At the LAK on r2SCAN geometries level, an O atom (bonded to 3 In at 2.09 to 2.22 Å) in a-InGaO (In:Ga = 2:1) (undefected host, quenched structure no. 8) (remark: such values missed their lab check; a learned potential made the glass) shows a ¹⁷O C_Q of 5.57 MHz.
At the DFT-r2SCAN level, an O atom (of a hydroxyl; neighbours Zn at 2.00 Å (which has 4 O), In at 2.26 Å (5 O), In at 2.34 Å (6 O); H at 0.980 Å; 0.98 Å from the defect) at interstitial H (charge -1; as a hydroxyl; nearest metals In at 2.4 Å, Zn at 2.4 Å, In at 2.5 Å, Ga at 2.6 Å and In at 3.1 Å) in a-In–Ga–Zn–O with cation ratio In:Ga:Zn = 3:2:1 (remark: such values missed their lab check; a learned potential made the glass; metals trap two of the electrons, and in HSE06 such forms are almost never as stable as charge +1) shows a ¹⁷O C_Q of -4.83 MHz and an electric field gradient asymmetry parameter of 0.60.
At the DFT-r2SCAN level, an O atom (bonded to 1 In and 3 Zn; 3.41 Å from the defect) at an O vacancy (charge 0; the missing O was bonded to 1 In, 1 Ga and 1 Zn; nearest metals Ga at 1.6 Å, Zn at 1.8 Å, In at 2.5 Å, Zn at 3.2 Å and Ga at 3.3 Å) in a-In–Ga–Zn–O with cation ratio In:Ga:Zn = 1:2:1 (remark: such values missed their lab check; a learned potential made the glass) shows a ¹⁷O C_Q of 3.19 MHz and an electric field gradient asymmetry parameter of 0.59.
At the LAK on r2SCAN geometries level, an O atom (bonded to 2 Ga and 1 Zn; 3.56 Å from the defect) at interstitial H (charge -1; as a hydroxyl; nearest metals Ga at 2.4 Å, Zn at 2.5 Å, Zn at 3.1 Å, Ga at 3.1 Å and Zn at 3.2 Å) in amorphous Ga-Zn oxide (Ga:Zn = 2:1) (remark: such values missed their lab check; a learned potential made the glass; it may ionize in a larger cell; metals trap two of the electrons) shows a ¹⁷O C_Q of 4.82 MHz.
According to LAK on r2SCAN geometries, an O atom (bonded to 2 Ga and 1 Zn; 2.79 Å from the defect) at an O vacancy (charge 0; the missing O was bonded to 3 Ga and 1 Zn; nearest metals Ga at 1.4 Å, Ga at 1.8 Å, Zn at 2.6 Å, Ga at 2.8 Å and Ga at 3.5 Å) in a-GaZnO (Ga:Zn = 5:1) (remark: such values missed their lab check; a learned potential made the glass; includes a lasting rearrangement of the glass) has a ¹⁷O C_Q of 5.34 MHz.
According to HSE06 on r2SCAN geometries, an O atom (bonded to 1 In, 1 Ga and 1 Zn; 2.71 Å from the defect) at an O vacancy holding one H (charge -1; as H on metal; the missing O was bonded to 2 In, 1 Ga and 1 Zn; nearest metals In at 1.7 Å, Ga at 2.0 Å, In at 2.4 Å, Zn at 2.7 Å and Zn at 3.4 Å) in reduced-density amorphous InGaZnO₄ (ρ = 4.75 g cm⁻³) (remark: such values missed their lab check; a learned potential made the glass; it may ionize in a larger cell; metals trap two of the electrons, and in HSE06 such forms are almost never as stable as charge +1) has a ¹⁷O C_Q of 5.70 MHz.
According to LAK on r2SCAN geometries, an O atom (bonded to 4 In at 2.11 to 2.25 Å) in a-InGaO (In:Ga = 3:1) (undefected host, quenched structure no. 7) (remark: such values missed their lab check; a learned potential made the glass) has a ¹⁷O C_Q of 3.40 MHz.
According to HSE06 on r2SCAN geometries, an O atom (bonded to 2 In and 2 Zn; 3.67 Å from the defect) at interstitial H (charge +1; as a hydroxyl; nearest metals Zn at 2.4 Å, Zn at 2.4 Å, Zn at 2.5 Å, In at 2.7 Å and Zn at 2.8 Å) in amorphous In-Ga-Zn oxide (In:Ga:Zn = 1:1:2) (remark: such values missed their lab check; a learned potential made the glass; includes a lasting rearrangement of the glass) has a ¹⁷O C_Q of -3.25 MHz.
At the HSE06 on r2SCAN geometries level, an O atom (bonded to 2 In and 1 Zn; 3.46 Å from the defect) at an O vacancy (charge +2; the missing O was bonded to 1 In and 3 Zn; nearest metals In at 1.9 Å, Zn at 2.2 Å, Zn at 2.6 Å, Zn at 3.0 Å and Zn at 3.3 Å) in amorphous In-Zn oxide (In:Zn = 1:1) (remark: such values missed their lab check; a learned potential made the glass; includes a lasting rearrangement of the glass) shows a ¹⁷O C_Q of 5.13 MHz.
According to HSE06 on r2SCAN geometries, an O atom (bonded to 4 In; 3.67 Å from the defect) at interstitial H (charge +1; as a hydroxyl; nearest metals In at 2.6 Å, In at 2.6 Å, Zn at 2.7 Å, In at 2.8 Å and In at 3.3 Å) in a-In–Ga–Zn–O with cation ratio In:Ga:Zn = 10:1:1 (remark: such values missed their lab check; a learned potential made the glass) has a ¹⁷O C_Q of 1.94 MHz.
According to LAK on r2SCAN geometries, an O atom (bonded to 1 In and 2 Ga; 3.02 Å from the defect) at interstitial H (charge +1; as a hydroxyl; nearest metals Zn at 2.5 Å, Ga at 2.6 Å, In at 2.6 Å, In at 2.7 Å and In at 2.7 Å) in a-In–Ga–Zn–O with cation ratio In:Ga:Zn = 2:3:1 (remark: such values missed their lab check; a learned potential made the glass) has a ¹⁷O C_Q of 5.66 MHz.
At the DFT-r2SCAN level, an O atom (bonded to 3 In; 3.44 Å from the defect) at an O vacancy holding one H (charge -1; as H on metal; the missing O was bonded to 1 In and 2 Ga; nearest metals Ga at 1.5 Å, In at 1.6 Å, Ga at 2.3 Å, Ga at 3.3 Å and In at 3.4 Å) in a-InGaO (In:Ga = 1:2) (remark: such values missed their lab check; a learned potential made the glass; metals trap two of the electrons, and in HSE06 such forms are almost never as stable as charge +1) shows a ¹⁷O C_Q of 4.78 MHz and an electric field gradient asymmetry parameter of 0.59.
At the r2SCAN with semicore states level, an O atom (bonded to 1 In, 1 Ga and 2 Zn at 1.88 to 2.35 Å) in amorphous In-Ga-Zn oxide (In:Ga:Zn = 3:1:1) (defect-free, quenched sample 7) (remark: such values missed their lab check; a learned potential made the glass) shows a ¹⁷O C_Q of -2.82 MHz.
At the DFT-r2SCAN level, an O atom (bonded to 3 Ga and 1 Zn; 2.72 Å from the defect) at interstitial H (charge -1; as a hydroxyl; nearest metals Ga at 2.4 Å, Ga at 2.5 Å, In at 2.5 Å, Ga at 3.3 Å and Ga at 3.5 Å) in a-In–Ga–Zn–O with cation ratio In:Ga:Zn = 1:4:1 (remark: such values missed their lab check; a learned potential made the glass; the structure isn't a minimum in HSE06; metals trap two of the electrons, and in HSE06 such forms are almost never as stable as charge +1; includes a lasting rearrangement of the glass) shows a ¹⁷O C_Q of -1.71 MHz and an electric field gradient asymmetry parameter of 0.05.
According to LAK on r2SCAN geometries, an O atom (bonded to 1 In and 2 Ga at 1.87 to 2.16 Å) (the lower in coupling of 2 such) in a-InGaO (In:Ga = 1:5) (undefected host, quenched structure no. 7) (remark: such values missed their lab check; a learned potential made the glass) has a ¹⁷O C_Q of -5.21 MHz.
According to r2SCAN with semicore states, an O atom (bonded to 2 In and 2 Zn at 2.01 to 2.42 Å) in amorphous In-Zn oxide (In:Zn = 2:1) (defect-free, quenched sample 8) (remark: such values missed their lab check; a learned potential made the glass) has a ¹⁷O C_Q of -2.48 MHz.
At the DFT-r2SCAN level, an O atom (bonded to 2 In and 1 Ga; 2.95 Å from the defect) at an O vacancy (charge +2; the missing O was bonded to 3 In and 1 Ga; nearest metals In at 2.1 Å, Ga at 2.2 Å, In at 2.3 Å, In at 2.6 Å and Ga at 3.4 Å) in a-InGaO (In:Ga = 1:1) (remark: such values missed their lab check; a learned potential made the glass) shows a ¹⁷O C_Q of 5.06 MHz and an electric field gradient asymmetry parameter of 0.71.
At the HSE06 on r2SCAN geometries level, an O atom (bonded to 3 Ga; 2.65 Å from the defect) at interstitial H (charge -1; as a hydroxyl; nearest metals Ga at 2.4 Å, Ga at 2.6 Å, Zn at 2.7 Å, Ga at 2.8 Å and Ga at 2.8 Å) in a-GaZnO (Ga:Zn = 1:1) (remark: such values missed their lab check; a learned potential made the glass; metals trap two of the electrons) shows a ¹⁷O C_Q of 6.03 MHz.
According to HSE06 on r2SCAN geometries, an O atom (bonded to 4 Zn; 3.28 Å from the defect) at interstitial H (charge -1; as H on metal; nearest metals Zn at 1.7 Å, In at 1.9 Å, Zn at 2.7 Å, Zn at 2.8 Å and Zn at 3.0 Å) in a-InZnO (In:Zn = 1:5) (remark: such values missed their lab check; a learned potential made the glass; usually not the lowest form at this charge; includes a lasting rearrangement of the glass) has a ¹⁷O C_Q of -2.28 MHz.
At the DFT-r2SCAN level, an O atom (bonded to 2 In and 1 Zn; 3.85 Å from the defect) at an O vacancy holding one H (charge +1; as H on metal; the missing O was bonded to 1 In and 3 Zn; nearest metals Zn at 1.7 Å, In at 1.9 Å, Zn at 2.2 Å, Zn at 2.7 Å and In at 3.3 Å) in a-InZnO (In:Zn = 1:2) (remark: such values missed their lab check; a learned potential made the glass) shows a ¹⁷O C_Q of 4.67 MHz and an electric field gradient asymmetry parameter of 0.46.
According to r2SCAN with semicore states, an O atom (bonded to 2 In and 1 Ga at 1.83 to 2.15 Å) (the lower in coupling of 2 such) in amorphous In-Ga-Zn oxide (In:Ga:Zn = 2:1:2) (defect-free, quenched sample 7) (remark: such values missed their lab check; a learned potential made the glass) has a ¹⁷O C_Q of 4.26 MHz.
According to LAK on r2SCAN geometries, an O atom (bonded to 3 Ga; 3.21 Å from the defect) at an O vacancy (charge +2; the missing O was bonded to 4 Ga; nearest metals Ga at 2.1 Å, Ga at 2.1 Å, Ga at 2.3 Å, Ga at 2.4 Å and Ga at 3.1 Å) in non-crystalline Ga₂O₃ (remark: such values missed their lab check; a learned potential made the glass) has a ¹⁷O C_Q of 6.38 MHz.
At the DFT-r2SCAN level, an O atom (bonded to 3 In; 3.79 Å from the defect) at an O vacancy with one H 3.7 Å away (charge -1; as H on metal; the missing O was bonded to 3 In; the metals nearest to the vacant site are In at 1.9 Å, In at 2.0 Å, In at 2.4 Å, In at 2.7 Å and Zn at 4.0 Å) in a-InZnO (In:Zn = 5:1) (remark: such values missed their lab check; a learned potential made the glass; the structure isn't a minimum in HSE06; it may ionize in a larger cell; metals trap two of the electrons, and in HSE06 such forms are almost never as stable as charge +1) shows a ¹⁷O C_Q of 7.37 MHz and an electric field gradient asymmetry parameter of 0.26.
At the LAK on r2SCAN geometries level, an O atom (bonded to 4 In at 2.15 to 2.28 Å) in a-In–Ga–Zn–O with cation ratio In:Ga:Zn = 2:1:3 (undefected host, quenched structure no. 3) (remark: such values missed their lab check; a learned potential made the glass) shows a ¹⁷O C_Q of 0.87 MHz.
At the LAK on r2SCAN geometries level, an O atom (bonded to 1 Ga and 2 Zn; 2.98 Å from the defect) at an O vacancy (charge 0; the missing O was bonded to 1 Ga and 2 Zn; nearest metals Zn at 1.6 Å, Zn at 1.6 Å, Ga at 1.6 Å, Zn at 3.2 Å and Zn at 3.4 Å) in a-GaZnO (Ga:Zn = 1:5) (remark: such values missed their lab check; a learned potential made the glass) shows a ¹⁷O C_Q of 4.53 MHz.